Simulation summary

When an isolated slab with 6 metal-atom layers built from bulk P21/c HfO2 in the (111) orientation (adsorbate-free) is calculated with r²SCAN+rVV10 (remark: not checked against measurements), the mean Bader charge of the cations in cation layer 1, counted inward from the surface and averaged over the two faces is 2.62 e, the mean Bader charge of the cations in cation layer 2, counted inward from the surface and averaged over the two faces is 2.65 e and the mean Bader charge of the cations in cation layer 3, counted inward from the surface and averaged over the two faces is 2.65 e.